Calculated properties

## glassy HfAl2O5, one Ar atom, most favorable site in one cell, center to nearest glass atom 0.64 Å before insertion, shortest contact after insertion 2.63 Å for Ar–Al
PBE0-D3(BJ) on r²SCAN+rVV10 geometries results
remark: not checked against measurements; a learned potential made the glass; bonds of the glass change
dissolution energy (referenced to the free gas, negative if favorable): 1.17 eV

## gaseous PtOBr2, name: dibromooxoplatinum
binary-encounter-Bethe (BEB) theory on Hartree-Fock orbitals with an ωB97M-V threshold results
remark: not checked against measurements; its ionization threshold is unsure; a ground state's spin is unsure
total electron ionization cross section at 12 eV: 0.375 Å²

## a-In–Ga–Zn–O with cation ratio In:Ga:Zn = 1:4:1, O atom (neighbours Ga at 1.85 Å (which has 4 O), Ga at 2.01 Å (5 O), In at 2.04 Å (6 O)), quenched sample no. 7, free of defects
LAK ΔSCF on r²SCAN geometries results
remark: not checked against measurements; a learned potential made the glass
O 1s core-level binding energy shift relative to the O average in the defect-free film: -0.34 eV

## uncovered (111) face of rhodium, Al atom (in C2H6Al; bonded to 2 C, and to 3 Rh of the surface) of the adsorbed product of the step AlMe3 → AlMe2* + Me*, at a coverage of 1.01/nm²
RPBE ΔSCF on r²SCAN+rVV10 geometries results
remark: not checked against measurements; the product may have lower forms
core-level Al 2p3/2 binding-energy shift (relative to Al bonded to 3 C in gaseous AlMe3, after adding the adsorbate-free surface's work function): -1.71 eV

## H-covered AlN(0001), reaction B(C2H5)3(g) + H* → B(C2H5)2* + C2H6(g) (exchange with a surface group; the molecule's C atom bonds to the surface group's H atom, and the rest of the molecule stays on the surface) at a surface Al atom, H on 75% of the outermost-layer atoms, 1.00 nm² cell
r²SCAN+rVV10 results
remark: charges from the smooth valence density
Bader charge on the reacting Al atom in the transition state: 2.26 e
Bader charge on the reacting H atom in the transition state: -0.28 e
Bader charge on the reacting B atom in the transition state: 0.98 e
Bader charge on the reacting C atom in the transition state: -0.16 e

## O vacancy occupied by a single H atom in amorphous In-Ga-Mg-O (In:Ga:Mg = 1:1:1), total charge +1, r(H–Ga)₁ = 1.64 Å, r(H–Ga)₂ = 1.69 Å, r(H···O) = 2.70 Å to the nearest O
r2SCAN results
remark: a learned potential made the glass; this method's wavenumbers just missed their lab check
top harmonic frequency among the H vibrations: 1760 cm-1
net Bader charge of H: -0.45 e

## W [No. 229], kink in a step parallel to the [001] direction on the (110) facet, W atom with coordination number 7 (cutoff 3.28 Å) on the unreconstructed (14 7 -1) vicinal surface, kink spacing 11.0 Å, terrace width 6.7 Å
PBEsol results
outward displacement from the bulk position normal to the vicinal surface: -0.22 Å
mean bond-length relaxation (d − d_bulk)/d_bulk: -3.8 %
centre of gravity of the occupied d states referenced to the Fermi energy: -2.19 eV

## As dangling bond (backed by two Ga and one As) with O in place of the As near the interface of Al2O3 on As-terminated GaAs(001), in GaAs, 1.2 Å from the lower As-terminated GaAs(001)/Al2O3 interface (no. 2)
r2SCAN results
remark: one site in one model; the defect moves or rebonds away from this site; a nearby site is lower; a lower state of another sort isn't counted; includes a wider rearrangement of the stack; the same calculation in HSE06 missed its lab check
E(+1/0) − EV, with EV of GaAs: 0.10 eV

## In-Ga-O in the amorphous phase (In:Ga at. ratio 1:1), nearest metal to an H on metal at an O vacancy holding one H (charge +1)
HSE06 ΔSCF on r²SCAN geometries results
remark: not checked against measurements; a learned potential made the glass; some sites include a lasting rearrangement of the glass
dispersion (1 s.d.) of gallium 2p core-level shifts among the 17 such sites occupied by gallium: 0.30 eV

## In-Zn-O in the amorphous phase (In:Zn at. ratio 2:1), O atom (bonded to 3 In and 1 Zn; 3.46 Å from the defect) at interstitial H (charge -1; as a hydroxyl; nearest metals Zn at 2.4 Å, In at 2.5 Å, Zn at 2.8 Å, Zn at 2.8 Å and Zn at 2.9 Å)
LAK on r²SCAN geometries results
remark: such values missed their lab check; a learned potential made the glass; it may ionize in a larger cell; metals trap two of the electrons, and in HSE06 such forms are almost never as stable as charge +1; includes a lasting rearrangement of the glass
C_Q (e²qQ/h) of ¹⁷O: -2.26 MHz

## acidic Si–O hydrolysis (cluster: SiF3-OSiH3, model for: SiO2, etchant: aq. H3O⁺), 2 additional explicit H₂O, etchant at 1 mol L⁻¹, associative reaction path
r²SCAN-D4/SMD//B3LYP-D4 results
remark: this method missed its lab check; in ωB97M-V/SMD it lies below a neighboring minimum, so is no barrier from that side; probably too high, as the hydronium must stay beside the bond
free energy of the third transition state (Si-O bond breaking) with respect to the isolated reactants at 25 °C: 62.1 kJ mol⁻¹

## a-In–Ga–Zn–O with cation ratio In:Ga:Zn = 5:1:3, O atom (bonded to 1 In, 1 Ga and 2 Zn; 4.00 Å from the defect) at interstitial H (charge -1; as a hydroxyl; nearest metals In at 2.5 Å, In at 2.6 Å, In at 2.6 Å, Ga at 2.7 Å and Zn at 3.0 Å)
LAK on r²SCAN geometries results
remark: such values missed their lab check; a learned potential made the glass; it may ionize in a larger cell; metals trap two of the electrons, and in HSE06 such forms are almost never as stable as charge +1
C_Q (e²qQ/h) of ¹⁷O: -2.53 MHz

## encounter complex in the gas-phase protolytic reaction of Sn(CH3O)2Cl2 with CH3OH yielding Sn(CH3O)3Cl and HCl, singlet state
r²SCAN-D4//ωB97X-D3(BJ) results
remark: not checked against measurements
enthalpy at 298 K with respect to the infinitely separated reactants: -58.5 kJ mol⁻¹

## In-Ga-O in the amorphous phase (In:Ga at. ratio 1:5), Ga atom (with a share of the trapped electrons; neighbours O at 1.90, 1.90 and 1.91 Å; nearest metal In at 2.65 Å; 1.7 Å from the defect) at an O vacancy holding one H (charge -1; as H on metal; the missing O was bonded to 1 In and 2 Ga; nearest metals Ga at 1.7 Å, In at 1.8 Å, Ga at 2.2 Å, Ga at 3.2 Å and Ga at 3.3 Å)
HSE06 ΔSCF on r²SCAN geometries results
remark: not checked against measurements; a learned potential made the glass; metals trap two of the electrons, and in HSE06 such forms are almost never as stable as charge +1; without the cell's charged background, about 0.2 eV higher per unit of positive charge
Ga 2p core-level binding energy shift relative to the Ga average in the defect-free film: -0.69 eV

## zinc-blende BP [F-43m], interstitial Ta, charge +1
r2SCAN results
on-site force constant of Ta along the softest direction: 32.3 eV/Å²
Ta self-force constant in the principal direction of intermediate stiffness: 32.3 eV/Å²
largest eigenvalue of the on-site force-constant matrix of Ta: 48.0 eV/Å²

## acidic Ge–O hydrolysis (cluster: Ge(OH)-OGeOH, model for: GeO, etchant: aq. H3O⁺), 3 additional explicit H₂O, etchant at 1 mol L⁻¹, associative reaction path
LC-ωPBE-D3(BJ)/SMD//B3LYP-D4 results
remark: this method missed its lab check; the change with temperature is unreliable
log10 of the pseudo-first-order Eyring rate constant per bond in s⁻¹ at 80 °C and 1 mol/L etchant: 6.8
log10 of the pseudo-first-order Eyring rate constant per bond in s⁻¹ at 160 °C and 1 mol/L etchant: 5.9

## bare GaAs(110) following bromine adsorption, 5.9 × 10¹⁴ cm⁻² Br added, surface area of 1.35 nm² per cell
HSE06//r²SCAN+rVV10 results
remark: a rebuilt layer, which a real surface needn't reach; r2SCAN+rVV10 missed its lab check on level shifts
ΔV_vac relative to the unmodified surface, referenced to the bulk-like potential in the slab interior: 1.20 eV

## substitutional C on an O site with added H near the amorphous SiO2/amorphous InGaZnO4 interface, at a depth of 1.7 Å in amorphous InGaZnO4 from interface 1
HSE06 results
remark: one site in one model; a metastable level; the passivant doesn't stay bonded at the defect; its depth differs with its charge; this method missed its lab check
0/-1 trap level above the valence band edge of amorphous InGaZnO4: 2.02 eV

## In-Ga-O in the amorphous phase (In:Ga at. ratio 3:1), O atom (bonded to 3 In and 1 Ga; 2.71 Å from the defect) at an O vacancy holding two H (charge 0; as two H on metals; the missing O was bonded to 3 In and 1 Ga; nearest metals In at 2.1 Å, Ga at 2.2 Å, In at 2.3 Å, In at 2.4 Å and In at 3.3 Å)
r2SCAN results
remark: not checked against measurements; a learned potential made the glass; with the core hole its sign may differ
initial-state oxygen 1s core-electron binding energy minus its mean value in the film without defects: 0.12 eV
initial-state O 1s core-level shift (CLS) from the same atom's binding energy in the pristine structure: 0.33 eV

## TaC [No. 225], Sn atom occupying a Ta lattice site (SnTa)
RPBE on r²SCAN geometries results
remark: not checked against measurements
defect formation energy of dissolved Sn, chemical potentials fixed by bulk Sn and bulk Ta: 5.58 eV

## uncovered (0001) face of ruthenium, C atom (bonded to 3 H and C; one of 3 alike) of intact adsorbed tBuOH, at a coverage of 0.99/nm²
r²SCAN+rVV10 results
shortest C-H bond distance: 1.09 Å
longest C-H bond distance: 1.10 Å
C–C bond length: 1.51 Å
vertical distance above the highest heavy atom of the adsorbate-free surface: 3.2 Å

## bare Cu2O(111), surface Cu atom (bonded to O, and to Br of the adsorbate; 0.6 Å below the adsorbate-free surface's top heavy atom) beside reacted HBr (split into Br (on Cu) and H (on O)), coverage 0.81 per nm²
HSE06 ΔSCF on r²SCAN+rVV10 geometries results
remark: its lab check passed, but had no case like this; another termination may be more stable; the surface is metastable, as it has a lower form; includes a rearrangement of the slab; its calibration, in a metal, may not carry over; other products may be lower; less sure for a transition metal in a compound
Cu 2p3/2 BE (vs. E_vac of the adsorbate-free surface, one-point calibration to experiment): 937.66 eV

## surface decomposition of AlHI2* to AlI2* + H* on the Al termination of NiAl(100)
harmonic transition-state theory on rev-vdW-DF2 results
remark: this method missed its lab check on barriers
log10 of the forward rate constant in s⁻¹ at 200 °C: 9.3
log10 of the forward rate constant in s⁻¹ at 300 °C: 9.9
log10 of the forward rate constant in s⁻¹ at 400 °C: 10.3
reactive sticking coefficient at 300 °C (log10): 0.0

## orthorhombic Sb2Se3 [No. 62], N atom occupying a Se lattice site (NSe), Wyckoff 4c, CN = 3 (Sb), d_avg = 2.87 Å
r²SCAN+rVV10 results
Q_Bader(N), q = +4: -0.99 e
Q_Bader(N), q = +1: -1.51 e
Q_Bader(N), q = -1: -1.51 e